r2SCAN+rVV10 run on clean (111) surface of Cu2O, surface Cu atom (bonded to 2 O, and to Si of the adsorbate; 0.3 Å below the adsorbate-free surface's top heavy atom) beside reacted Si2H6 (split into SiH3 (on Cu and O) and SiH3 (on Cu)), surface concentration Γ = 0.81 nm⁻² (remark: another termination may be more stable; the surface is metastable, as it has a lower form; includes a rearrangement of the slab; other products may be lower) finished: shortest Cu-O bond distance = 1.94 angstrom, maximum Cu–O bond length = 2.05 angstrom, Cu–Si(ads) bond length = 2.40 angstrom